Simulation summary

When Al₆Fe₃MoSi₂ (110) (P4/mmm, No. 123) is calculated with r²SCAN, the surface energy is 1.58 J/m².
We ran r²SCAN on CoCrThYSi₄ (013) (Pmmn, No. 59) and found that its surface energy is 1.63 J/m².
We ran r2SCAN+rVV10 on the (110) surface of CoS2 (Pnnm) and found that its surface energy is 0.86 J/m².
When the (331) surface of Ti2VGa (Fm-3m) is calculated with r²SCAN, the surface energy is 1.99 J/m².
When the (111) surface of FeCoB (Fmmm) is calculated with GGA-PBEsol, the surface energy is 3.11 J/m².
We ran r²SCAN on Re₄MoC₃ (101̄3) (P6̄m2, No. 187) and found that its surface energy is 3.85 J/m².
We ran r²SCAN on CaSi₁₀N₁₄ (112̄0) (P3m1, No. 156) and found that its surface energy is 2.14 J/m².
We ran r2SCAN+rVV10 on CO (120) (Pnma, No. 62) and found that its surface energy is 0.06 J/m².
When MoIr₂CrO₁₀ (110) (P1, No. 1) is calculated with r²SCAN, the surface energy is 0.82 J/m².
We ran r²SCAN on the (111) surface of Fe7CoRh6 (P4/mmm) and found that its surface energy is 2.26 J/m².
When the (100) surface of Mn22IrB6 (Fm-3m) is calculated with r²SCAN, the surface energy is 2.37 J/m².
When AgPd₄Ni₂ (105) (I4/mmm, No. 139) is calculated with r²SCAN, the surface energy is 1.53 J/m².
When GeBr₂ (110) (Fd3̄m, No. 227) is calculated with r²SCAN, the surface energy is 0.07 J/m².
We ran r²SCAN on Al₄Fe₃Si (100) (C2/c, No. 15) (remark: perhaps lowered by a distortion) and found that its surface energy is 0.89 J/m².
When the (11-20) surface of Zr3TaOs3Si2 (P-62m) is calculated with r²SCAN, the surface energy is 2.45 J/m².
When Fe₇Mo₂Ti₄ (112̄6) (R3̄m, No. 166) is calculated with r²SCAN, the surface energy is 2.56 J/m².
When the (213̄1) surface of breithauptite (NiSb) (no spin) is calculated with r²SCAN, the surface energy is 1.01 J/m².
When Mn₃Te₂Cl₄ (101) (Pnnm, No. 58) is calculated with r2SCAN+rVV10, the surface energy is 0.20 J/m².
We ran r2SCAN+rVV10 on TlK₃At₄ (0001) (P6₃/mmc, No. 194) and found that its surface energy is 0.13 J/m².
We ran r²SCAN on Nb₅LaBa₂O₁₅ (001) (P4/mbm, No. 127) and found that its surface energy is 1.07 J/m².
When the (0001) surface of InSnTe (R-3m) is calculated with r2SCAN+rVV10, the surface energy is 0.12 J/m².
When the (10-1) surface of LiOH·H2O (C2/m) is calculated with r2SCAN+rVV10, the surface energy is 0.44 J/m².
When Th₂Ag₂N₂TeSe (001) (P4mm, No. 99) is calculated with r²SCAN, the surface energy is 0.66 J/m².
We ran r²SCAN on Sc₂Zn₃Ca₃S₉ (111̄) (C2/c, No. 15) and found that its surface energy is 0.46 J/m².
We ran r²SCAN on Mo₄CP₂ (201) (Pbam, No. 55) and found that its surface energy is 1.62 J/m².
When HfBiCl₇ (210) (Pmc2₁, No. 26) is calculated with r2SCAN+rVV10, the surface energy is 0.12 J/m².
We ran r²SCAN on Ta₃B (112̄6) (R3̄c, No. 167) and found that its surface energy is 2.60 J/m².
When Al₃Ni₄Mn₂ (109) (I4/mmm, No. 139) is calculated with r²SCAN (remark: perhaps lowered by a distortion), the surface energy is 1.67 J/m².
We ran r²SCAN on the (011) surface of orthorhombic-I HfO2 (Pbca) and found that its surface energy is 1.68 J/m².
We ran r2SCAN+rVV10 on BiSbCl₈ (100) (P2, No. 3) and found that its surface energy is 0.09 J/m².
When the (211) surface of Cs2CuInCl6 (Fm-3m) is calculated with r²SCAN, the surface energy is 0.20 J/m².
When the (110) surface of RbAlSiTe4 (I222) is calculated with r²SCAN, the surface energy is 0.15 J/m².